Calculated properties

ZrCuIn [No. 194] was studied in DFT (LDA), where its average DOS within approximately ±0.2 eV of the Fermi level equals 0.301 states/eV per atom.
WCu5 [R32] (on the lattice of WPt5) was studied in LAK (remark: doubtful: the cells may be in different spin or electronic states, so their differences needn't come from the stated change), where its average DOS within approximately ±0.2 eV of the Fermi level equals 0.525 states/eV per atom.
Within HSEsol, MgLuNi2P2 [No. 164] is found to have an average DOS within approximately ±0.2 eV of the Fermi level of 0.220 states/eV per atom.
Within LAK, Nb2SiC [No. 194] (lattice fixed to that of Nb2GaC) is found to have an average DOS within approximately ±0.2 eV of the Fermi level of 0.519 states/eV per atom.